Relaxed structures from a DFT study of these cases:
- tricarbonyl(trimethylenemethane)ruthenium adsorbed on a full inhibitor layer of phenol (bound by phenol → C6H5O* + H*; 1.7 per nm²) on amorphous Si3N4 with 4.3 NH2 and 4.3 NH per nm²
- the reaction N-H* + Ru(tmm)(CO)3 → N-Ru(CO)3(tmm·H)* (Ru(tmm)(CO)3 = tricarbonyl(trimethylenemethane)ruthenium) at a full inhibitor layer of phenol (bound by phenol → C6H5O* + H*; 1.7 per nm²) on amorphous Si3N4 with 4.3 NH2 and 4.3 NH per nm²
- the reaction Ru(tmm)(CO)3 → Ru(tmm)(CO)2* + CO (Ru(tmm)(CO)3 = tricarbonyl(trimethylenemethane)ruthenium) at a full inhibitor layer of phenol (bound by phenol → C6H5O* + H*; 1.7 per nm²) on amorphous Si3N4 with 4.3 NH2 and 4.3 NH per nm²
- the reaction [C6H5O]* + Ru(tmm)(CO)3 → [C6H5O]Ru(tmm)(CO)2* + CO (Ru(tmm)(CO)3 = tricarbonyl(trimethylenemethane)ruthenium) at a full inhibitor layer of phenol (bound by phenol → C6H5O* + H*; 1.7 per nm²) on amorphous Si3N4 with 4.3 NH2 and 4.3 NH per nm²
- tricarbonyl(trimethylenemethane)ruthenium adsorbed on a full inhibitor layer of phenol (bound by phenol → C6H5O* + H*; 1.7 per nm²), less one molecule per cell, on amorphous Si3N4 with 4.3 NH2 and 4.3 NH per nm²
- the reaction N-H* + Ru(tmm)(CO)3 → N-Ru(CO)3(tmm·H)* (Ru(tmm)(CO)3 = tricarbonyl(trimethylenemethane)ruthenium) at a full inhibitor layer of phenol (bound by phenol → C6H5O* + H*; 1.7 per nm²), less one molecule per cell, on amorphous Si3N4 with 4.3 NH2 and 4.3 NH per nm²
- the reaction Ru(tmm)(CO)3 → Ru(tmm)(CO)2* + CO (Ru(tmm)(CO)3 = tricarbonyl(trimethylenemethane)ruthenium) at a full inhibitor layer of phenol (bound by phenol → C6H5O* + H*; 1.7 per nm²), less one molecule per cell, on amorphous Si3N4 with 4.3 NH2 and 4.3 NH per nm²
- the reaction [C6H5O]* + Ru(tmm)(CO)3 → [C6H5O]Ru(tmm)(CO)2* + CO (Ru(tmm)(CO)3 = tricarbonyl(trimethylenemethane)ruthenium) at a full inhibitor layer of phenol (bound by phenol → C6H5O* + H*; 1.7 per nm²), less one molecule per cell, on amorphous Si3N4 with 4.3 NH2 and 4.3 NH per nm²

They can include metastable forms and reference structures, such as a clean host or a free molecule. Learned potentials proposed many of the starting structures, and made any amorphous part.

A slab (C19H46N46O5RuSi31), relaxed in r2SCAN+rVV10 with the first 39 atoms held:
148
Lattice="10.7284 0 0 0.5929 10.8538 0 0 0 27.5" pbc="T T F"
H 2.188 4.547 6
H 5.754 2.33 6.18
H 10.494 4.261 6.169
H 3.997 7.335 6.398
H 6.981 8.052 6.417
H 3.483 2.948 6.589
H 6.258 10.457 6.727
H 5.228 4.859 6.786
Si 1.007 4.577 6.898
H 1.956 8.568 7.009
H 10.335 1.802 7.178
N 3.734 6.919 7.282
Si 5.192 1.868 7.478
N 3.711 2.662 7.536
N 8.811 6.255 7.483
H 2.967 10.382 7.474
N 5.474 0.144 7.553
H 8.732 0.884 7.605
H 11.187 8.916 7.608
N 0.959 6.191 7.706
Si 7.428 7.49 7.714
N 8.138 0.096 7.828
Si 4.791 5.75 7.882
Si 2.231 7.385 7.867
N 10.335 8.554 8.019
N 1.193 3.546 8.275
Si 10.277 6.88 8.401
N 3.258 10.443 8.433
Si 10.619 2.415 8.501
N 6.178 6.616 8.522
Si 6.697 0.455 8.707
N 6.376 2.136 8.839
Si 2.889 3.427 8.774
Si 9.291 9.658 8.783
Si 8.696 4.95 8.914
N 7.897 8.588 8.904
N 9.094 3.269 8.985
N 3.942 4.813 9.137
N 2.371 7.853 9.543
N 0.523 1.153 9.539
Si 2.238 0.789 9.612
Si 3.476 9.244 9.614
Si 7.532 3.03 9.793
N 9.79 5.966 9.786
N 7.261 4.733 9.864
N 3.07 2.241 10.017
N 4.95 8.597 10.034
Si 6.615 8.904 10.032
Si 6.435 6.19 10.22
N 7.01 10.531 10.335
N 9.529 10.66 10.283
Si 10.439 0.328 10.836
N 3.332 10.519 10.806
Si 3.961 5 10.851
Si 1.986 7.006 11.117
N 7.004 7.6 11.118
N 8.099 2.546 11.339
N 2.345 5.279 11.331
N 5.031 6.212 11.259
N 0.853 9.653 11.311
Si 10.04 5.75 11.443
H 1.853 9.623 11.425
Si 8.328 10.398 11.481
N 4.644 3.672 11.643
Si 4.706 7.868 11.633
Si 3.613 2.361 11.683
N 0.404 7.033 11.739
N 10.572 4.141 11.815
H 7.391 2.236 11.988
N 3.007 7.911 12.209
N 10.485 1.313 12.268
Si 9.559 2.794 12.262
Si 10.678 8.604 12.304
N 8.995 8.919 12.259
Si 4.142 10.553 12.315
N 4.489 1.101 12.432
Si 1.463 4.194 12.433
H 5.198 3.856 12.474
N 8.713 6.048 12.49
Si 7.956 7.575 12.543
N 2.17 2.605 12.63
N 5.165 9.204 12.637
N 7.223 0.36 12.907
Si 1.204 1.252 13.298
H 8.616 5.446 13.296
N 2.764 10.629 13.372
Si 5.799 1.079 13.531
Si 2.432 8.931 13.599
H 5.533 9.106 13.57
H 7.858 0.144 13.672
H 3.713 6.252 13.799
N 0.749 8.733 13.844
N 9.067 3.08 13.907
H 7.137 2.95 14.07
N 1.316 4.789 14.06
H 0.975 5.742 14.13
N 7.262 7.715 14.098
N 6.169 2.621 14.162
H 9.603 3.815 14.355
H 9.152 2.26 14.499
H 6.629 7.036 14.499
H 7.182 8.616 14.544
H 2.145 4.711 14.635
H 11.16 8.184 14.633
O 5.372 0.088 14.82
C 4.05 6.325 14.824
N 0.738 1.533 14.929
H 4.797 4.342 14.857
O 3.23 8.581 15.007
H 3.598 2.06 15.131
H 5.86 2.794 15.108
H 0.626 2.5 15.205
C 4.659 5.241 15.441
C 3.847 7.502 15.538
H 1.333 1.059 15.594
O 9.031 10.261 15.732
C 4.804 0.494 15.987
C 3.897 1.553 16.043
O 8.618 5.519 16.024
C 9.213 9.368 16.425
C 8.925 6.462 16.596
H 1.461 8.514 16.703
C 5.085 5.314 16.762
H 1.267 6.689 16.803
C 4.279 7.589 16.863
H 6.435 9.841 17.089
H 5.551 4.459 17.238
C 1.008 7.665 17.199
C 5.742 10.671 17.155
C 3.357 1.934 17.267
H 2.661 2.765 17.301
H 4.113 8.512 17.405
C 4.893 6.499 17.467
Ru 9.552 7.935 17.65
C 4.595 0.197 18.369
C 3.699 1.261 18.434
H 5.211 6.576 18.499
H 0.657 9.945 18.523
C 0.675 7.777 18.584
C 7.992 8.17 18.721
H 10.9 5.676 18.767
C 10.949 9.07 18.99
C 10.676 6.673 19.126
H 5.461 10.512 19.268
H 3.275 1.562 19.383
O 7.096 8.316 19.422
H 10.577 9.2 19.999
H 10.3 6.742 20.14

A slab (C19H46N46O5RuSi31), relaxed in r2SCAN+rVV10 with the first 39 atoms held:
148
Lattice="10.7284 0 0 0.5929 10.8538 0 0 0 27.5" pbc="T T F"
H 2.188 4.547 6
H 5.754 2.33 6.18
H 10.494 4.261 6.169
H 3.997 7.335 6.398
H 6.981 8.052 6.417
H 3.483 2.948 6.589
H 6.258 10.457 6.727
H 5.228 4.859 6.786
Si 1.007 4.577 6.898
H 1.956 8.568 7.009
H 10.335 1.802 7.178
N 3.734 6.919 7.282
Si 5.192 1.868 7.478
N 3.711 2.662 7.536
N 8.811 6.255 7.483
H 2.967 10.382 7.474
N 5.474 0.144 7.553
H 8.732 0.884 7.605
H 11.187 8.916 7.608
N 0.959 6.191 7.706
Si 7.428 7.49 7.714
N 8.138 0.096 7.828
Si 4.791 5.75 7.882
Si 2.231 7.385 7.867
N 10.335 8.554 8.019
N 1.193 3.546 8.275
Si 10.277 6.88 8.401
N 3.258 10.443 8.433
Si 10.619 2.415 8.501
N 6.178 6.616 8.522
Si 6.697 0.455 8.707
N 6.376 2.136 8.839
Si 2.889 3.427 8.774
Si 9.291 9.658 8.783
Si 8.696 4.95 8.914
N 7.897 8.588 8.904
N 9.094 3.269 8.985
N 3.942 4.813 9.137
N 2.371 7.853 9.543
N 0.522 1.159 9.546
Si 2.233 0.785 9.611
Si 3.476 9.243 9.618
Si 7.535 3.027 9.798
N 9.796 5.958 9.785
N 7.261 4.733 9.87
N 3.074 2.228 9.999
Si 6.619 8.906 10.038
N 4.951 8.607 10.06
Si 6.428 6.189 10.217
N 7.01 10.535 10.337
N 9.523 10.692 10.284
Si 10.436 0.341 10.845
Si 3.954 5 10.847
N 3.324 10.517 10.812
Si 1.989 6.993 11.112
N 7.006 7.593 11.109
N 2.333 5.265 11.307
N 5.03 6.207 11.259
N 0.847 9.663 11.311
N 8.066 2.572 11.378
Si 10.052 5.744 11.445
H 1.848 9.62 11.41
Si 8.324 10.434 11.488
N 4.634 3.661 11.604
Si 3.612 2.347 11.658
N 0.405 7.038 11.723
Si 4.7 7.858 11.652
N 10.569 4.134 11.826
H 7.306 2.644 12.049
N 3.004 7.887 12.214
N 8.987 8.926 12.234
N 10.478 1.312 12.292
Si 9.547 2.792 12.284
Si 10.668 8.604 12.281
Si 4.142 10.536 12.32
N 4.479 1.091 12.428
H 5.256 3.817 12.387
Si 1.471 4.178 12.423
N 8.757 6.075 12.521
Si 7.952 7.577 12.525
N 2.17 2.583 12.592
N 5.184 9.192 12.666
N 7.225 0.35 12.945
H 8.482 5.352 13.172
Si 1.223 1.249 13.303
N 2.765 10.594 13.391
Si 5.808 1.134 13.498
Si 2.406 8.896 13.59
H 5.275 9.019 13.66
H 8.359 10.835 13.718
N 0.717 8.712 13.843
N 6.131 2.761 13.908
N 9.065 3.12 13.934
N 7.137 7.626 14.048
H 7.083 3.052 14.141
N 1.357 4.733 14.052
H 0.934 5.64 14.204
H 5.433 3.277 14.425
H 9.685 3.805 14.359
H 9.12 2.291 14.52
H 0.467 7.979 14.498
H 7.033 8.531 14.49
H 2.188 4.665 14.628
H 5.075 6.605 14.687
H 7.512 6.982 14.73
O 5.417 0.254 14.873
N 0.806 1.571 14.939
O 3.228 8.443 14.954
H 0.721 2.555 15.17
H 9.748 10.103 15.211
C 4.292 6.348 15.392
H 1.445 1.141 15.595
C 3.242 7.238 15.602
O 9.744 6.334 15.807
H 8.172 10.773 15.936
H 5.178 4.494 16.012
H 3.852 10.285 16.024
C 4.97 0.71 16.081
C 4.336 5.169 16.127
C 9.157 10.35 16.088
H 6.624 2.039 16.429
C 2.249 6.944 16.533
C 9.541 7.236 16.492
C 3.798 0.167 16.607
H 0.932 9.699 16.586
H 1.46 7.662 16.714
C 5.703 1.633 16.83
C 3.333 4.852 17.04
C 2.29 5.748 17.238
C 9.86 10.652 17.296
C 11.065 9.903 17.468
H 3.377 3.922 17.592
O 6.121 8.288 17.626
C 7.255 8.43 17.636
Ru 9.154 8.716 17.622
C 3.37 0.547 17.871
H 1.506 5.524 17.952
C 5.26 2.007 18.094
H 2.465 0.109 18.276
H 7.479 0.38 18.383
H 0.868 9.973 18.41
C 9.057 10.792 18.468
C 4.093 1.468 18.622
H 5.838 2.722 18.668
C 9.558 7.827 19.27
H 8.958 0.038 19.427
H 3.756 1.758 19.61
O 9.825 7.322 20.261

A slab (C12H40N46O2Si31), relaxed in r2SCAN+rVV10 with the first 39 atoms held:
131
Lattice="10.7284 0 0 0.5929 10.8538 0 0 0 27.5" pbc="T T F"
H 2.188 4.547 6
H 5.754 2.33 6.18
H 10.494 4.261 6.169
H 3.997 7.335 6.398
H 6.981 8.052 6.417
H 3.483 2.948 6.589
H 6.258 10.457 6.727
H 5.228 4.859 6.786
Si 1.007 4.577 6.898
H 1.956 8.568 7.009
H 10.335 1.802 7.178
N 3.734 6.919 7.282
Si 5.192 1.868 7.478
N 3.711 2.662 7.536
N 8.811 6.255 7.483
H 2.967 10.382 7.474
N 5.474 0.144 7.553
H 8.732 0.884 7.605
H 11.187 8.916 7.608
N 0.959 6.191 7.706
Si 7.428 7.49 7.714
N 8.138 0.096 7.828
Si 4.791 5.75 7.882
Si 2.231 7.385 7.867
N 10.335 8.554 8.019
N 1.193 3.546 8.275
Si 10.277 6.88 8.401
N 3.258 10.443 8.433
Si 10.619 2.415 8.501
N 6.178 6.616 8.522
Si 6.697 0.455 8.707
N 6.376 2.136 8.839
Si 2.889 3.427 8.774
Si 9.291 9.658 8.783
Si 8.696 4.95 8.914
N 7.897 8.588 8.904
N 9.094 3.269 8.985
N 3.942 4.813 9.137
N 2.371 7.853 9.543
N 0.527 1.157 9.537
Si 2.238 0.788 9.61
Si 3.477 9.243 9.615
Si 7.532 3.03 9.795
N 9.798 5.956 9.785
N 7.262 4.736 9.872
N 3.073 2.235 10.01
Si 6.618 8.905 10.038
N 4.95 8.604 10.054
Si 6.425 6.191 10.215
N 7.01 10.534 10.338
N 9.525 10.692 10.277
Si 10.439 0.338 10.832
Si 3.955 4.997 10.849
N 3.328 10.518 10.806
Si 1.988 6.996 11.115
N 7.001 7.591 11.111
N 2.335 5.267 11.308
N 5.027 6.206 11.258
N 0.85 9.66 11.298
N 8.065 2.579 11.371
Si 10.054 5.748 11.447
H 1.85 9.621 11.405
Si 8.331 10.432 11.483
N 4.639 3.663 11.626
Si 4.692 7.857 11.647
Si 3.613 2.349 11.676
N 0.405 7.04 11.724
N 10.573 4.136 11.823
H 7.309 2.597 12.049
N 2.999 7.892 12.219
N 8.992 8.921 12.216
N 10.48 1.316 12.268
Si 9.549 2.792 12.274
Si 10.672 8.609 12.279
Si 4.138 10.536 12.314
N 4.479 1.087 12.441
H 5.213 3.841 12.442
Si 1.471 4.189 12.43
N 8.779 6.087 12.548
Si 7.954 7.583 12.522
N 2.171 2.593 12.618
N 5.181 9.19 12.656
N 7.253 0.362 12.935
H 8.343 5.312 13.032
Si 1.207 1.248 13.294
N 2.759 10.608 13.376
Si 5.808 1.076 13.519
Si 2.401 8.916 13.598
H 7.813 0.011 13.705
H 5.256 9.018 13.651
N 0.715 8.736 13.834
N 9.056 3.11 13.921
N 6.126 2.667 14.045
N 7.143 7.644 14.048
N 1.368 4.783 14.053
H 0.991 5.719 14.148
H 7.092 2.952 14.221
H 9.625 3.846 14.328
H 6.976 8.563 14.438
H 9.198 2.295 14.512
H 5.466 3.16 14.627
H 2.214 4.732 14.61
H 11.147 8.103 14.567
O 5.468 0.049 14.8
H 5.028 6.607 14.756
H 7.579 7.068 14.756
N 0.729 1.558 14.915
O 3.241 8.499 14.957
H 0.742 2.531 15.196
H 3.663 1.973 15.344
C 4.256 6.411 15.492
H 1.24 1.006 15.59
C 3.23 7.339 15.667
C 4.737 0.199 15.934
C 3.837 1.244 16.129
H 5.114 4.577 16.199
C 4.294 5.28 16.299
C 2.244 7.126 16.629
H 6.179 9.265 16.748
H 1.477 7.879 16.774
C 5.486 10.08 16.922
C 3.105 1.305 17.311
C 3.312 5.056 17.26
H 2.395 2.113 17.448
C 2.286 5.981 17.417
H 3.365 4.18 17.894
C 4.745 10.147 18.09
H 1.523 5.824 18.17
C 3.256 0.338 18.296
H 4.865 9.376 18.843
H 2.675 0.391 19.208

A slab (C19H46N46O5RuSi31), relaxed in r2SCAN+rVV10 with the first 39 atoms held:
148
Lattice="10.7284 0 0 0.5929 10.8538 0 0 0 27.5" pbc="T T F"
H 2.188 4.547 6
H 5.754 2.33 6.18
H 10.494 4.261 6.169
H 3.997 7.335 6.398
H 6.981 8.052 6.417
H 3.483 2.948 6.589
H 6.258 10.457 6.727
H 5.228 4.859 6.786
Si 1.007 4.577 6.898
H 1.956 8.568 7.009
H 10.335 1.802 7.178
N 3.734 6.919 7.282
Si 5.192 1.868 7.478
N 3.711 2.662 7.536
N 8.811 6.255 7.483
H 2.967 10.382 7.474
N 5.474 0.144 7.553
H 8.732 0.884 7.605
H 11.187 8.916 7.608
N 0.959 6.191 7.706
Si 7.428 7.49 7.714
N 8.138 0.096 7.828
Si 4.791 5.75 7.882
Si 2.231 7.385 7.867
N 10.335 8.554 8.019
N 1.193 3.546 8.275
Si 10.277 6.88 8.401
N 3.258 10.443 8.433
Si 10.619 2.415 8.501
N 6.178 6.616 8.522
Si 6.697 0.455 8.707
N 6.376 2.136 8.839
Si 2.889 3.427 8.774
Si 9.291 9.658 8.783
Si 8.696 4.95 8.914
N 7.897 8.588 8.904
N 9.094 3.269 8.985
N 3.942 4.813 9.137
N 2.371 7.853 9.543
Si 2.238 0.787 9.615
N 0.526 1.166 9.554
Si 3.477 9.242 9.618
Si 7.531 3.029 9.789
N 9.796 5.957 9.782
N 7.262 4.735 9.871
N 3.08 2.232 10.007
Si 6.618 8.905 10.04
N 4.951 8.603 10.057
Si 6.428 6.191 10.217
N 7.01 10.535 10.336
N 9.528 10.689 10.278
Si 10.437 0.336 10.842
N 3.324 10.516 10.815
Si 3.963 4.992 10.85
Si 1.993 6.995 11.112
N 7.003 7.592 11.115
N 8.074 2.557 11.348
N 2.343 5.265 11.308
N 5.03 6.205 11.258
N 0.853 9.661 11.302
Si 10.055 5.746 11.441
H 1.853 9.619 11.41
Si 8.329 10.434 11.483
N 4.646 3.657 11.626
Si 3.625 2.341 11.669
N 0.407 7.037 11.71
Si 4.697 7.856 11.651
N 10.581 4.13 11.802
H 7.326 2.532 12.032
N 3 7.892 12.218
N 8.993 8.924 12.216
N 10.469 1.308 12.3
Si 9.545 2.802 12.257
Si 10.671 8.602 12.269
Si 4.132 10.534 12.328
N 4.477 1.081 12.444
H 5.217 3.831 12.446
Si 1.475 4.181 12.41
N 8.778 6.08 12.536
Si 7.961 7.579 12.527
N 2.173 2.581 12.603
N 5.172 9.189 12.66
N 7.251 0.382 12.924
H 8.408 5.317 13.091
Si 1.205 1.256 13.289
N 2.747 10.613 13.401
Si 5.8 1.069 13.531
Si 2.404 8.9 13.606
H 7.822 0.053 13.697
H 5.303 9.026 13.65
N 0.715 8.718 13.821
N 9.025 3.169 13.863
N 1.357 4.748 14.042
N 6.08 2.657 14.08
N 7.166 7.657 14.056
H 0.883 5.634 14.167
H 7.023 2.992 14.263
H 9.643 3.819 14.338
H 7.053 8.585 14.448
H 8.959 2.355 14.47
H 2.216 4.784 14.583
H 11.141 8.091 14.557
H 5.403 3.131 14.659
O 5.447 0.005 14.769
H 7.568 7.056 14.763
H 5.13 6.712 14.894
N 0.864 1.752 14.971
H 0.915 2.776 14.976
O 3.216 8.469 14.972
H 9.98 10.197 14.975
H 1.685 1.437 15.491
C 4.303 6.427 15.536
C 3.202 7.275 15.639
H 3.858 1.936 15.75
C 9.542 10.59 15.887
H 8.467 10.739 15.913
C 4.966 0.112 16.034
H 1.402 9.882 16.227
H 5.224 4.631 16.264
C 4.338 5.259 16.289
C 4.138 1.153 16.449
C 2.133 6.943 16.471
H 1.304 7.632 16.583
H 6.553 9.154 16.597
C 8.853 2.783 16.739
Ru 10.144 1.426 16.788
O 7.995 3.552 16.849
C 5.909 9.958 16.932
C 3.272 4.916 17.116
C 0.892 10.241 17.112
C 10.197 10.314 17.127
C 2.17 5.758 17.198
H 3.316 4.02 17.721
C 3.676 1.176 17.76
H 1.343 5.502 17.85
C 0.425 2.397 18.03
H 1.423 10.131 18.05
H 3.032 1.98 18.088
C 9.071 0.212 18.236
C 5.442 9.993 18.237
H 8.002 0.39 18.27
C 4.025 0.176 18.659
O 0.943 2.97 18.891
H 5.727 9.204 18.922
H 9.563 0.134 19.198
C 3.429 7.607 19.628
H 3.66 0.21 19.677
O 2.467 8.143 19.871

A slab (C18H46N46O4RuSi31), relaxed in r2SCAN+rVV10 with the first 39 atoms held:
146
Lattice="10.7284 0 0 0.5929 10.8538 0 0 0 27.5" pbc="T T F"
H 2.188 4.547 6
H 5.754 2.33 6.18
H 10.494 4.261 6.169
H 3.997 7.335 6.398
H 6.981 8.052 6.417
H 3.483 2.948 6.589
H 6.258 10.457 6.727
H 5.228 4.859 6.786
Si 1.007 4.577 6.898
H 1.956 8.568 7.009
H 10.335 1.802 7.178
N 3.734 6.919 7.282
Si 5.192 1.868 7.478
N 3.711 2.662 7.536
N 8.811 6.255 7.483
H 2.967 10.382 7.474
N 5.474 0.144 7.553
H 8.732 0.884 7.605
H 11.187 8.916 7.608
N 0.959 6.191 7.706
Si 7.428 7.49 7.714
N 8.138 0.096 7.828
Si 4.791 5.75 7.882
Si 2.231 7.385 7.867
N 10.335 8.554 8.019
N 1.193 3.546 8.275
Si 10.277 6.88 8.401
N 3.258 10.443 8.433
Si 10.619 2.415 8.501
N 6.178 6.616 8.522
Si 6.697 0.455 8.707
N 6.376 2.136 8.839
Si 2.889 3.427 8.774
Si 9.291 9.658 8.783
Si 8.696 4.95 8.914
N 7.897 8.588 8.904
N 9.094 3.269 8.985
N 3.942 4.813 9.137
N 2.371 7.853 9.543
Si 2.238 0.787 9.615
N 0.526 1.166 9.553
Si 3.478 9.242 9.618
Si 7.531 3.029 9.789
N 9.796 5.956 9.782
N 7.262 4.735 9.87
N 3.077 2.233 10.009
Si 6.618 8.905 10.04
N 4.951 8.602 10.055
Si 6.428 6.191 10.217
N 7.01 10.535 10.335
N 9.527 10.692 10.278
Si 10.437 0.336 10.842
N 3.325 10.517 10.815
Si 3.962 4.993 10.85
Si 1.993 6.994 11.111
N 7.003 7.593 11.116
N 2.342 5.265 11.309
N 5.03 6.205 11.258
N 0.853 9.661 11.302
N 8.072 2.56 11.351
Si 10.056 5.746 11.44
H 1.853 9.619 11.407
Si 8.329 10.436 11.482
N 4.642 3.657 11.627
Si 4.696 7.856 11.65
Si 3.62 2.341 11.672
N 0.408 7.036 11.71
N 10.583 4.132 11.806
H 7.322 2.558 12.035
N 3 7.891 12.215
N 8.995 8.925 12.212
N 10.468 1.308 12.299
Si 9.545 2.803 12.256
Si 10.672 8.601 12.269
Si 4.131 10.535 12.329
N 4.474 1.083 12.447
H 5.219 3.83 12.443
Si 1.475 4.183 12.416
N 8.777 6.08 12.534
Si 7.964 7.58 12.525
N 2.17 2.581 12.609
N 5.172 9.189 12.658
N 7.25 0.379 12.924
H 8.413 5.319 13.095
Si 1.202 1.253 13.292
N 2.746 10.612 13.401
Si 5.803 1.075 13.526
Si 2.404 8.898 13.603
H 5.326 9.029 13.645
H 7.822 0.053 13.698
N 0.716 8.716 13.822
N 9.028 3.171 13.863
N 1.365 4.751 14.049
N 6.094 2.668 14.055
N 7.177 7.671 14.058
H 7.041 2.995 14.236
H 0.913 5.649 14.173
H 9.645 3.823 14.336
H 8.964 2.358 14.472
H 7.094 8.601 14.452
H 5.423 3.155 14.631
H 2.225 4.767 14.588
H 11.144 8.088 14.558
O 5.462 0.016 14.772
H 5.127 6.71 14.79
H 7.573 7.061 14.762
N 0.845 1.733 14.977
H 0.894 2.757 14.994
O 3.213 8.466 14.968
H 9.934 10.148 14.97
H 1.66 1.416 15.506
C 4.334 6.427 15.473
C 3.238 7.271 15.631
H 3.951 2.035 15.731
C 9.492 10.543 15.88
H 8.416 10.688 15.902
C 4.851 0.091 15.982
H 5.306 4.645 16.172
C 4.418 5.267 16.237
H 1.353 9.848 16.225
C 4.089 1.184 16.389
C 2.217 6.942 16.522
H 6.181 9.002 16.5
C 8.788 2.734 16.737
H 1.389 7.626 16.665
Ru 10.088 1.386 16.782
C 5.597 9.851 16.834
O 7.925 3.495 16.86
C 3.404 4.93 17.129
C 0.84 10.203 17.11
C 10.145 10.273 17.121
C 2.301 5.767 17.261
C 3.501 1.173 17.65
H 3.489 4.043 17.741
H 2.918 2.023 17.971
C 0.355 2.366 18.029
H 1.512 5.514 17.959
H 1.371 10.094 18.048
C 4.993 9.847 18.081
C 9.015 0.175 18.226
H 7.946 0.353 18.258
C 3.65 0.085 18.5
H 5.112 8.984 18.726
O 0.86 2.945 18.893
H 9.505 0.101 19.19
H 3.183 0.093 19.477

A slab (C12H40N46O2Si31), relaxed in r2SCAN+rVV10 with the first 39 atoms held:
131
Lattice="10.7284 0 0 0.5929 10.8538 0 0 0 27.5" pbc="T T F"
H 2.188 4.547 6
H 5.754 2.33 6.18
H 10.494 4.261 6.169
H 3.997 7.335 6.398
H 6.981 8.052 6.417
H 3.483 2.948 6.589
H 6.258 10.457 6.727
H 5.228 4.859 6.786
Si 1.007 4.577 6.898
H 1.956 8.568 7.009
H 10.335 1.802 7.178
N 3.734 6.919 7.282
Si 5.192 1.868 7.478
N 3.711 2.662 7.536
N 8.811 6.255 7.483
H 2.967 10.382 7.474
N 5.474 0.144 7.553
H 8.732 0.884 7.605
H 11.187 8.916 7.608
N 0.959 6.191 7.706
Si 7.428 7.49 7.714
N 8.138 0.096 7.828
Si 4.791 5.75 7.882
Si 2.231 7.385 7.867
N 10.335 8.554 8.019
N 1.193 3.546 8.275
Si 10.277 6.88 8.401
N 3.258 10.443 8.433
Si 10.619 2.415 8.501
N 6.178 6.616 8.522
Si 6.697 0.455 8.707
N 6.376 2.136 8.839
Si 2.889 3.427 8.774
Si 9.291 9.658 8.783
Si 8.696 4.95 8.914
N 7.897 8.588 8.904
N 9.094 3.269 8.985
N 3.942 4.813 9.137
N 2.371 7.853 9.543
N 0.534 1.166 9.536
Si 2.243 0.786 9.613
Si 3.478 9.242 9.618
Si 7.531 3.031 9.798
N 9.791 5.963 9.786
N 7.257 4.738 9.862
N 3.073 2.235 10.012
N 4.95 8.591 10.03
Si 6.608 8.913 10.026
Si 6.424 6.192 10.224
N 7.006 10.537 10.333
N 9.522 10.726 10.261
Si 10.44 0.35 10.822
Si 3.955 4.99 10.849
N 3.339 10.519 10.813
Si 1.997 7.003 11.11
N 6.953 7.624 11.151
N 2.338 5.27 11.311
N 5.026 6.198 11.262
N 0.854 9.667 11.257
N 8.053 2.591 11.386
Si 10.052 5.754 11.444
H 1.853 9.638 11.383
Si 8.337 10.444 11.463
N 4.626 3.657 11.634
Si 4.727 7.861 11.648
Si 3.609 2.338 11.678
N 0.414 7.04 11.724
N 10.577 4.152 11.854
H 7.297 2.727 12.053
N 3.009 7.91 12.202
N 9.012 8.938 12.165
N 10.466 1.323 12.262
Si 9.541 2.805 12.283
Si 10.685 8.623 12.251
Si 4.12 10.53 12.346
N 4.48 1.077 12.449
H 5.227 3.819 12.437
Si 1.483 4.192 12.434
N 8.706 6.064 12.467
Si 7.989 7.61 12.52
N 2.164 2.586 12.624
N 5.071 9.154 12.749
N 7.223 0.328 12.927
Si 1.188 1.242 13.293
H 8.672 5.522 13.32
H 5.93 9.259 13.268
N 2.735 10.61 13.382
Si 5.822 1.124 13.505
Si 2.406 8.899 13.604
H 7.818 0.029 13.693
N 0.704 8.775 13.799
N 9.069 3.106 13.938
N 6.135 2.739 13.969
N 1.428 4.801 14.062
H 4.08 6.155 14.101
N 7.378 7.858 14.087
H 7.1 3.009 14.177
H 1.173 5.779 14.152
H 9.68 3.798 14.361
H 9.167 2.273 14.512
H 6.676 7.296 14.544
H 5.489 3.125 14.645
H 2.259 4.641 14.619
H 11.115 8.189 14.56
H 7.495 8.745 14.551
O 5.505 0.207 14.871
N 0.719 1.546 14.921
H 3.451 1.875 15.125
C 4.46 6.495 15.059
O 2.972 8.386 15.055
H 0.696 2.51 15.223
H 5.87 4.899 15.279
H 1.218 0.985 15.597
C 3.969 7.676 15.618
C 5.455 5.789 15.732
C 4.975 0.664 16.038
C 3.898 1.55 16.059
C 4.469 8.131 16.839
C 5.96 6.238 16.947
C 5.535 0.221 17.235
H 4.074 9.052 17.248
H 6.964 10.387 17.197
C 3.384 1.981 17.277
H 2.547 2.67 17.288
H 6.74 5.683 17.451
C 5.457 7.413 17.496
C 5.009 0.653 18.444
H 5.838 7.776 18.444
C 3.931 1.532 18.474
H 5.448 0.301 19.372
H 3.526 1.869 19.42
